Calculations on the reaction [Cl]* + Ru(EtCp)2 → EtCp* + [Cl]Ru(EtCp) (Ru(EtCp)2 = bis(ethylcyclopentadienyl)ruthenium) at a full inhibitor layer of trichloro(propyl)silane (bound by Si(nPr)Cl3 → SiC3H7Cl2* + Cl*; 2.0 per nm²), less one molecule per cell, on bare Cu(111) (1.48 nm² cell, gas at 10 Pa) with transition-state theory on rev-vdW-DF2//r2SCAN+rVV10 (remark: not checked against measurements; a lower path may exist; from a constrained structure, not a true saddle; the products lie above the transition state; with estimated vibrations) yield a base-10 logarithm of the unimolecular rate constant from the adsorbed state in s⁻¹ at 250 °C of -9.3.

Calculations on the reaction [C2H3O2]* + AlMe3 → Me* + [C2H3O2]AlMe2* (AlMe3 = trimethylaluminium) at a full inhibitor layer of acetic acid (bound by AcOH + OH* → C2H3O2* + H2O; 5.4 per nm²), less one molecule per cell, on amorphous Al₂O₃ surface bearing 7.2 OH groups per nm² (surface cell area 1.11 nm², p = 10 Pa) with transition-state theory on ωB97M-V//r2SCAN+rVV10 (remark: not checked against measurements; one patch of a glass that a learned potential made; the reference layer relaxed to a lower form; the slab has a lower form; with estimated vibrations) yield a base-10 logarithm of the unimolecular rate constant from the adsorbed state in s⁻¹ at 250 °C of -5.9.

Calculations on the reaction O-[C3H9Si]* + HfCp2Cl2 → O-Hf(C5H5)2Cl* + [C3H9Si]Cl (HfCp2Cl2 = dichlorobis(cyclopentadienyl)hafnium) at a full inhibitor layer of (dimethylamino)trimethylsilane (bound by SiMe3(NMe2) + H* → SiC3H9* + C2H7N; 2.5 per nm²), less one molecule per cell, on amorphous HfO₂ surface bearing 6.7 OH groups per nm² (surface cell area 1.19 nm², p = 10 Pa) with transition-state theory on optB88-vdW//r2SCAN+rVV10 (remark: not checked against measurements; one patch of a glass that a learned potential made; with estimated vibrations) yield a base-10 logarithm of the unimolecular rate constant from the adsorbed state in s⁻¹ at 250 °C of -13.5.

With transition-state theory on optB88-vdW//r2SCAN+rVV10, we obtain for the reaction [C2H3O2]* + Ru(dmbd)(CO)3 → [C2H3O2]Ru(dmbd)(CO)2* + CO (Ru(dmbd)(CO)3 = tricarbonyl(2,3-dimethylbutadiene)ruthenium) at a full inhibitor layer of acetic acid (bound by AcOH + OH* → C2H3O2* + H2O; 0.7 per nm²) on methylated amorphous SiO2 (a model of SiOCH), with 2.8 Si-CH3 and 1.4 OH per nm² (1.45 nm² cell, gas at 10 Pa) (remark: not checked against measurements; from a constrained structure, not a true saddle; one patch of a glass that a learned potential made; the slab may have a lower form; with estimated vibrations) a base-10 logarithm of the unimolecular rate constant from the adsorbed state in s⁻¹ at 250 °C of -5.7.

With transition-state theory on rev-vdW-DF2//r2SCAN+rVV10, we obtain for the reaction Hf(NMe2)4 → C8H23HfN4* + H* (by C-H scission; Hf(NMe2)4 = tetrakis(dimethylamido)hafnium) at a full inhibitor layer of butylphosphonic acid (bound by BuPO3H2 → PC4H10O3* + ½ H2; 5.4 per nm²) on bare W(110) (1.48 nm² cell, gas at 10 Pa) (remark: not checked against measurements; a structure isn't fully relaxed; from a constrained structure, not a true saddle; with estimated vibrations) a base-10 logarithm of the unimolecular rate constant from the adsorbed state in s⁻¹ at 250 °C of -75.7.

Calculations on the reaction N-H* + B2H6 → N-B2H5* + H2 on amorphous Si₃N₄ surface with 4.3 NH₂ nm⁻² and 4.3 NH nm⁻² (surface cell area 1.16 nm², p = 10 Pa) with transition-state theory on rev-vdW-DF2//r2SCAN+rVV10 (remark: this method missed its lab check on sticking probabilities; a higher saddle may lie on the way; its edge-sharing tetrahedra may be unusually reactive; one patch of a glass that a learned potential made; other bonds change too; the saddle may be that of another motion; the slab has a lower form; with estimated vibrations) yield a base-10 logarithm of the unimolecular rate constant from the adsorbed state in s⁻¹ at 250 °C of -5.5.

With transition-state theory on rev-vdW-DF2//r2SCAN+rVV10, we obtain for the reaction CCTBA → Co2(CO)6* + C6H10* (CCTBA = dicobalt hexacarbonyl tert-butylacetylene) on clean (0001) surface of ruthenium (surface cell area 1.01 nm², p = 10 Pa) (remark: this method missed its lab check on sticking probabilities; a higher saddle may lie on the way; crowded by its periodic images; the adsorbed molecule has a nearly broken bond; the saddle covers only part of the step; the saddle may be that of another motion; with estimated vibrations) a base-10 logarithm of the unimolecular rate constant from the adsorbed state in s⁻¹ at 250 °C of 7.2.

Calculations on the reaction Ru(dmpd)2 → Ru(dmpd)* + dmpd* (Ru(dmpd)2 = bis(2,4-dimethylpentadienyl)ruthenium) on native oxide of molybdenum, modeled as amorphous MoO₃ with 4.1 OH per nm² (surface cell area 1.46 nm², p = 10 Pa) with transition-state theory on optB88-vdW//r2SCAN+rVV10 (remark: r2SCAN+rVV10 missed its lab check on sticking probabilities; a structure isn't fully relaxed; from a constrained structure, not a true saddle; includes a surface proton's move; its electronic state is in doubt; one patch of a glass that a learned potential made; with estimated vibrations) yield a base-10 logarithm of the unimolecular rate constant from the adsorbed state in s⁻¹ at 250 °C of -10.8.

With transition-state theory on optB88-vdW//r2SCAN+rVV10, we obtain for the reaction HfCpCl3 → Hf(C5H5)Cl2* + Cl* (opening one of the surface's Si-Si bonds; HfCpCl3 = trichloro(cyclopentadienyl)hafnium) on H-terminated Si(100)-(2×1), one H per surface dimer atom (surface cell area 1.18 nm², p = 10 Pa) (remark: r2SCAN+rVV10 missed its lab check on sticking probabilities; with estimated vibrations) a base-10 logarithm of the unimolecular rate constant from the adsorbed state in s⁻¹ at 250 °C of -4.5.

With transition-state theory on rev-vdW-DF2//r2SCAN+rVV10, we obtain for the reaction O-H* + Ru(EtCp)2 → O-Ru(EtCp)* + EtCpH (Ru(EtCp)2 = bis(ethylcyclopentadienyl)ruthenium) at a full inhibitor layer of (dimethylamino)trimethylsilane (bound by SiMe3(NMe2) + H* → SiC3H9* + C2H7N; 3.9 per nm²) on amorphous Ta₂O₅ surface bearing 4.7 OH groups per nm² (surface cell area 1.27 nm², p = 10 Pa) (remark: not checked against measurements; crowded by its periodic images; from a constrained structure, not a true saddle; one patch of a glass that a learned potential made; the slab has a lower form; with estimated vibrations) a base-10 logarithm of the unimolecular rate constant from the adsorbed state in s⁻¹ at 250 °C of -54.0.

Calculations on the reaction O-[C3H9Si]* + MoCl5 → O-MoCl4* + [C3H9Si]Cl at a full inhibitor layer of (dimethylamino)trimethylsilane (bound by SiMe3(NMe2) + H* → SiC3H9* + C2H7N; 3.0 per nm²), less one molecule per cell, on hydroxylated monoclinic ZrO₂(1̄11) with 4.5 bridging OH nm⁻² (surface cell area 1.33 nm², p = 10 Pa) with transition-state theory on HSE06-D3(BJ)//r2SCAN+rVV10 (remark: not checked against measurements; an unconfirmed saddle; other bonds change too; with estimated vibrations) yield a base-10 logarithm of the unimolecular rate constant from the adsorbed state in s⁻¹ at 400 °C of 3.2.